| Compound | Method | Remark | E$_{form}$ using H$_2$O gas and H$_2$ gas as references [eV] |
|---|---|---|---|
| OOH adsorbed on W(110) | rev-vdW-DF2 | this method missed its lab check; some starts fell apart, so it may be short-lived | 2.29 |